| crystal | case | functional | remark | result |
|---|---|---|---|---|
| reaction [Ce(C2H3O2)(H2O)7]²⁺ + C2H3O2⁻ ⇌ [Ce(C2H3O2)2(H2O)6]⁺ + H2O in aqueous solution | ligand, in any protonation state: acetate | PBE0-D3(BJ)/SMD//B3LYP-D4 with 12 explicit outer waters | the same calculation in ωB97M-V/SMD missed its lab check; the method's mean absolute error on like measurements is 2.2 log units | log10 of the stability constant at 25 °C 4.5 |
| displacement of 2 H2O from aqueous [In(H2O)6]³⁺ by one C2H3O3⁻ anion to form [In(C2H3O3)(H2O)4]²⁺ | ligand, in any protonation state: glycolate | r2SCAN-D4/SMD//B3LYP-D4 with 12 explicit outer waters | the same calculation in ωB97M-V/SMD missed its lab check; the method's mean absolute error on like measurements is 1.9 log units | log10 of the stability constant at 25 °C 4.7 |
| the aqueous equilibrium [Cu(C2H3O2)(H2O)5]⁺ + C2H3O2⁻ ⇌ [Cu(C2H3O2)2(H2O)3] + 2 H2O | ligand, in any protonation state: acetate | LC-ωPBE-D3(BJ)/SMD//B3LYP-D4 with no outer waters | the same calculation in ωB97M-V/SMD missed its lab check; the method's mean absolute error on like measurements is 8.8 log units | log10 of the stability constant at 25 °C 8.7 |
| displacement of H2O from [Ru(H2O)6]³⁺ by NH3 to form [Ru(NH3)(H2O)5]³⁺ in aqueous solution | - | PBE0-D3(BJ)/SMD//B3LYP-D4 with no outer waters | the same calculation in ωB97M-V/SMD missed its lab check; the method's mean absolute error on like measurements is 8.8 log units | log10 of the stability constant at 25 °C 13.4 |
| reaction of [Ga(H2O)6]³⁺ with C2H2N3⁻ in water to give [Ga(C2H3N3)(OH)(H2O)4]²⁺ and H2O | ligand, in any protonation state: 1,2,4-triazole | PBE0-D3(BJ)/SMD//B3LYP-D4 with no outer waters | the same calculation in ωB97M-V/SMD missed its lab check; the method's mean absolute error on like measurements is 8.8 log units | log10 of the stability constant at 25 °C 20.6 |
| [Fe(H2O)6]²⁺ + C2H8N2 = [Fe(C2H8N2)(H2O)4]²⁺ + 2 H2O (aqueous) | ligand, in any protonation state: ethylenediamine | ωB97M-V/SMD//B3LYP-D4 with no outer waters | this method missed its lab check; the method's mean absolute error on like measurements is 8.1 log units | log10 of the stability constant at 25 °C 10.2; standard reaction Gibbs energy at 25 °C -58.0 kJ mol⁻¹ |
| ligand substitution reaction of [Fe(H2O)6]²⁺ with C6H5O7³⁻ that produces [Fe(C6H5O7)(H2O)3]⁻ and 3 H2O in aqueous medium | ligand, in any protonation state: citrate | PBE0-D3(BJ)/SMD//B3LYP-D4 with 12 explicit outer waters | the same calculation in ωB97M-V/SMD missed its lab check; the method's mean absolute error on like measurements is 2.2 log units | log10 of the stability constant at 25 °C 13.9 |
| [Mg(H2O)6]²⁺ + C2H4NO2⁻ = [Mg(C2H4NO2)(H2O)4]⁺ + 2 H2O (aqueous) | ligand, in any protonation state: glycinate | PBE0-D3(BJ)/SMD//B3LYP-D4 with no outer waters | the same calculation in ωB97M-V/SMD missed its lab check; the method's mean absolute error on like measurements is 8.8 log units | log10 of the stability constant at 25 °C 9.2 |
| aqueous equilibrium [Zr(H2O)8]⁴⁺ + F⁻ ⇌ [ZrF(H2O)7]³⁺ + H2O | - | DLPNO-CCSD(T)/CBS//B3LYP-D4 plus ωB97M-V/SMD solvation with no outer waters | the same calculation in ωB97M-V/SMD missed its lab check; the method's mean absolute error on like measurements is 9.5 log units | log10 of the stability constant at 25 °C 30.2 |
| reaction [Mg(H2O)6]²⁺ + H2PO4⁻ ⇌ [Mg(H2PO4)(H2O)5]⁺ + H2O in aqueous solution | ligand, in any protonation state: phosphate | PBE0-D3(BJ)/SMD//B3LYP-D4 with 12 explicit outer waters | the same calculation in ωB97M-V/SMD missed its lab check; the method's mean absolute error on like measurements is 2.2 log units | log10 of the stability constant at 25 °C 2.1 |
| the aqueous equilibrium [Co(H2O)6]²⁺ + C6H5O3⁻ ⇌ [Co(C6H5O3)(H2O)4]⁺ + 2 H2O | ligand, in any protonation state: maltolate | ωB97M-V/SMD//B3LYP-D4 with 12 explicit outer waters | this method missed its lab check; the method's mean absolute error on like measurements is 1.8 log units | log10 of the stability constant at 25 °C 8.4; standard reaction Gibbs energy at 25 °C -47.8 kJ mol⁻¹ |
| displacement of H2O from [In(H2O)6]³⁺ by NH2OH to form [In(NH2OH)(H2O)5]³⁺ in aqueous solution | ligand, in any protonation state: hydroxylamine | DLPNO-CCSD(T)/CBS//B3LYP-D4 plus ωB97M-V/SMD solvation with no outer waters | the same calculation in ωB97M-V/SMD missed its lab check; the method's mean absolute error on like measurements is 9.5 log units | log10 of the stability constant at 25 °C 3.7 |
| reaction of [Mo(H2O)6]³⁺ with NO3⁻ in water to give [Mo(NO3)(H2O)5]²⁺ and H2O | ligand, in any protonation state: nitrate | r2SCAN-D4/SMD//B3LYP-D4 with 12 explicit outer waters | the same calculation in ωB97M-V/SMD missed its lab check; the method's mean absolute error on like measurements is 1.9 log units | log10 of the stability constant at 25 °C 3.1 |
| [Hg(NH3)3(H2O)2]²⁺ + NH3 = [Hg(NH3)4]²⁺ + 2 H2O (aqueous) | - | ωB97M-V/C-PCM//B3LYP-D4 with no outer waters | the same calculation in ωB97M-V/SMD missed its lab check | log10 of the stability constant at 25 °C 4.0 |
| reaction [Cu(H2O)6]²⁺ + C4H2O4²⁻ ⇌ [Cu(C4H2O4)(H2O)3] + 3 H2O in aqueous solution | ligand, in any protonation state: maleate | PBE0-D3(BJ)/SMD//B3LYP-D4 with no outer waters | the same calculation in ωB97M-V/SMD missed its lab check; the method's mean absolute error on like measurements is 8.8 log units | log10 of the stability constant at 25 °C 17.2 |
| displacement of 2 H2O from aqueous [La(H2O)9]³⁺ by one C5H7O2⁻ anion to form [La(C5H7O2)(H2O)7]²⁺ | ligand, in any protonation state: acetylacetonate | r2SCAN-D4/SMD//B3LYP-D4 with no outer waters | the same calculation in ωB97M-V/SMD missed its lab check; the method's mean absolute error on like measurements is 8.8 log units | log10 of the stability constant at 25 °C 11.5 |